Computed values

- SrCuAs (No. 187): GGA-PBEsol bulk modulus 65 GPa
- AuGaSe₂ (No. 84): GGA-PBEsol lowest optical phonon at the zone centre (negative if imaginary) 41.60 cm⁻¹
- MgRh₃Zn₂O₈ (No. 166), neutral O vacancy (next to 3 Rh and 1 Zn), 28-atom cell: SG4 density of states within about 0.4 eV of the Fermi level 0.506 states/eV per atom
- Bi₃SeS₃(010) surface (No. 11), 5.7 Å film: GGA-PBEsol mean distance to the nearest neighbour 2.581 Å, distance between the film's outermost nuclei 4.095 Å, shortest distance between two atoms 2.446 Å